Crystal, Symmetry, Case, Theory, Result
orthorhombic Sc2W3Ge4, "Pnma, no. 62", -, r2SCAN, net magnetic moment 0.00 μB per atom
tetragonal BaAg2BiSb, "P4/nmm, no. 129", -, r2SCAN+rVV10, density 8.19 g/cm³; energy above competing phases -1 meV/atom; cohesive energy 3.34 eV/atom; states at Fermi level 0.27 per eV per atom
(203) orthorhombic Sr2PdSn6 surface, "Cmce, no. 64", -, PBEsol, work function 3.62 eV
monoclinic Sn7MoO16, "C2, no. 5", -, r2SCANh, formation energy -1.85 eV per atom
monoclinic K3La(PO4)2, "P21/m, no. 11", -, HSE06, calculated band gap 6.90 eV
Dy2SeS, R3m, (01-15) surface, r2SCAN, surface energy 0.89 J/m²
orthorhombic Nd11Ni4In9, "Cmmm, no. 65", -, r2SCAN, volume 25.7 Å³ per atom
C15 TmPt2, -, -, r2SCAN, formation energy -1.20 eV per atom
Chevrel phase HoMo6Se8, -, -, r2SCAN, shear modulus 39 GPa; Young's modulus 101 GPa
triclinic LuGa7Al8As8P8, "P1, no. 1", -, r2SCANh, volume 22.0 Å³ per atom
tetragonal Sc3MgIn4, "P4/mmm, no. 123", -, r2SCAN, mean surface energy of the equilibrium shape 1.03 J/m²; flatness of the equilibrium shape 1; elongation of the equilibrium shape 1.18; sphericity of the equilibrium shape 0.93; formation energy of a 5 nm particle -0.289 eV per atom
trigonal La3Sb2S, "P-3m1, no. 164", -, r2SCAN+rVV10, volume 31.4 Å³ per atom